Computed values

Ta₅V (P4/mmm, #123), +3% uniaxial strain along [110] by PET-OMat-S (machine-learned potential) → cell volume per atom 17.6 Å^3/atom
TaHfMo₂P₄ (Pmm2, #25) by mBEEF → formation enthalpy -0.79 eV/atom
Sc6Bi3TeSe2 (C2/m) by SevenNet-0 (machine-learned potential) (remark: without LO-TO splitting) → highest Γ-point phonon frequency 197 cm^-1
MgCd₃Te₃Se (Pm, #6) by optB88-vdW → me* 0.08 mₑ
Mg₄GeS₅ (I4, #79) by r²SCAN → calculated band gap Eg 1.89 eV
A15 Ta₃Ge by PBEsol → cell volume per atom 16.7 Å^3/atom
HfTiCu (I4mm, #107), +3% uniaxial strain along [100] by r²SCAN → cell volume per atom 17.0 Å^3/atom
Rb₂LiMoF₆ (Fm3̄m, #225) by HSE06 → crystallographic density Dx 4.342 g/cm3, mean nearest-neighbour distance 2.249 Å, lattice parameter a 8.403 Å, average of the 12 shortest interatomic distances from the Rb site 2.971 Å
MgCd₂Te₃ (Pm, #6) by PBEsol+D3(BJ) → enthalpy of mixing ΔH_mix from the R3m end members MgTe and CdTe 2.579 meV/atom
W₃Te₅O (Cm, #8) by rVV10 → lowest optical-branch frequency at the BZ center (negative for an imaginary mode) 48.84 cm^-1
Sn3NbS2Se3 (P3m1) by rVV10 (remark: without LO-TO splitting) → highest Γ-point phonon frequency 323 cm^-1
Cu3Au-type Ni₃Sn, +3% biaxial strain in the (001) plane, other dimensions held by HSE06 → lowest optical-branch frequency at the BZ center (negative for an imaginary mode) 121.0 cm^-1
B₂PSb (P4̄m2, #115), +1.12% shear strain between [110] and [001] by PBEsol → lowest optical-branch frequency at the BZ center (negative for an imaginary mode) 203.0 cm^-1, average lattice thermal conductivity at 300 K 187.2 W/mK, in-plane (⊥ c) lattice thermal conductivity at 300 K 213.0 W/mK, c-axis component of the lattice thermal conductivity tensor at 300 K 135.7 W/mK, average lattice thermal conductivity of the isotopically pure crystal at 300 K 243.4 W/mK
ZnTe (R3m) by PBEsol (remark: doubtful) → total (electronic + ionic) dielectric constant 11.2; vs expt.: ZnTe (sphalerite, F-43m): static permittivity = 9.67
AlGaTe₃ (Cc, #9), -1% biaxial strain in the (100) plane by HSE06 → cell volume per atom 31.9 Å^3/atom
BaPdGe₃ (I4mm, #107), -2% uniaxial strain along [110] by MS0 → DOS within ~0.2 eV of EF 0.368 states/eV per atom, total energy per atom referenced to zero strain 1.882 meV/atom, uniaxial stress (+ tensile, − compressive) -1.833 GPa
In₂Al₂PSb₃ (R3m, #160) by GAM → DOS within ~0.2 eV of EF 0.055 states/eV per atom
CaSnF₆ (P312, #149), at 8 GPa by PBEsol (remark: without LO-TO splitting) → highest Γ-point phonon frequency 612 cm^-1
BaEu₄Ca (P4/mmm, #123) by LDA (VWN) → total magnetic moment per atom 5.04 Bohr magnetons per atom
Lu2In (P63/mmc) by PBEsol+SOC → DOS within ~0.2 eV of EF 1.150 states/eV per atom
H-phase Ti₂AlN, +2% uniaxial strain along [1-100], other dimensions held by r²SCAN → lowest optical-branch frequency at the BZ center (negative for an imaginary mode) 106.3 cm^-1
Ca4Cu4As2BiSb (Imm2) by SCAN+rVV10 (remark: doubtful: it includes the strain energy of another functional's geometry) → formation enthalpy -0.76 eV/atom
GdRbS₂ (R3̄m, #166) by PBEsol → lattice parameter a 4.065 Å, c lattice constant 22.65 Å, crystallographic density Dx 4.716 g/cm3, mean nearest-neighbour distance 2.899 Å, mean Rb–neighbor distance (6 nearest neighbors) 3.291 Å; vs expt.: a = 4.098, c = 22.88 Å (α-NaFeO2 type, X-ray diffraction)
Ni₂PdIn (P4/mmm, #123) by r²SCAN → lowest optical-branch frequency at the BZ center (negative for an imaginary mode) 118.4 cm^-1